First-principles data

Compound & System & Method & Remark & Electromechanical coupling coefficient k_t² [%] \\
\hline
wurtzite Al$_{0.75}$Sc$_{0.25}$N doped with O (6.25% of anion sites), charge-compensated by cation vacancies (2.08% of cation sites) & (0001) film, ε$_{xx}$ = ε$_{yy}$ = +3%, single SQS cell (Al$_{35}$Sc$_{12}$N$_{45}$O$_3$) & PBEsol & the same calculation in r2SCAN+rVV10 missed its lab check & 34.3 \\
wz-AlN:Be,Ti with 12.5% Be and 12.5% Ti as percentages of all cation sites & cell and ions relaxed to zero stress, single Al$_{36}$Be$_6$Ti$_6$N$_{48}$ SQS cell & LDA & the same calculation in r2SCAN+rVV10 missed its lab check & 16.2 \\
wz-GaN:Zn,Nb with 33.3% Zn and 16.7% Nb as percentages of all cation sites & cell and ions relaxed to zero stress, single Ga$_{24}$Zn$_{16}$Nb$_8$N$_{48}$ SQS cell & PBEsol & not checked against measurements & 5.8 \\
wurtzite Al0.67Sc0.33N with La on 8.33% of the cation sites & (0001) film at +1% biaxial strain, one quasi-random Al28Sc16La4N48 cell & r2SCAN & the same calculation in r2SCAN+rVV10 missed its lab check & 19.3 \\
wurtzite AlN with Zn on 25% of the cation sites and W on 8.33% of the cation sites & stress-free, one quasi-random Al32Zn12W4N48 cell & r2SCAN & the same calculation in r2SCAN+rVV10 missed its lab check; the gap is narrow, which makes responses unsure & 4.7 \\
wurtzite AlN with B on 16.7% of the cation sites, with the dopants filling adjacent basal planes in turn & stress-free, Al40B8N48 cell & PBEsol & the same calculation in r2SCAN+rVV10 missed its lab check & 7.9 \\
wurtzite AlN doped with 41.7% Sc on the cation sites & cell and ions relaxed to zero stress, single Al$_{28}$Sc$_{20}$N$_{48}$ SQS cell & HSE06 & the same calculation in r2SCAN+rVV10 missed its lab check; functionals disagree widely & 28.4 \\
wurtzite GaN doped with 33.3% Lu on the cation sites & (0001) film, ε$_{xx}$ = ε$_{yy}$ = -2%, single SQS cell (Ga$_{32}$Lu$_{16}$N$_{48}$) & LDA & not checked against measurements & 4.5 \\
wz-GaN:Mg,Zr with 8.33% Mg and 8.33% Zr as percentages of all cation sites & cell and ions relaxed to zero stress, single Ga$_{40}$Mg$_4$Zr$_4$N$_{48}$ SQS cell & LDA & not checked against measurements & 4.5 \\
Hf-substituted wurtzite Zn$_{0.67}$Mg$_{0.33}$O (cation-site fraction 2.08%) with compensating cation vacancies (cation-site fraction 2.08%) & cell and ions relaxed to zero stress, single Zn$_{30}$Mg$_{16}$HfO$_{48}$ SQS cell & r²SCAN+rVV10 & not checked against measurements & 24.2 \\
wurtzite Al$_{0.83}$Sc$_{0.17}$N doped with O (12.5% of anion sites), charge-compensated by cation vacancies (4.17% of cation sites) & cell and ions relaxed to zero stress, single Al$_{38}$Sc$_8$N$_{42}$O$_6$ SQS cell & PBEsol & the same calculation in r2SCAN+rVV10 missed its lab check & 17.3 \\
wz-AlN:Zn,Zr with 16.7% Zn and 16.7% Zr as percentages of all cation sites & (0001) film, ε$_{xx}$ = ε$_{yy}$ = +3%, single SQS cell (Al$_{32}$Zn$_8$Zr$_8$N$_{48}$) & PBEsol & the same calculation in r2SCAN+rVV10 missed its lab check & 26.1 \\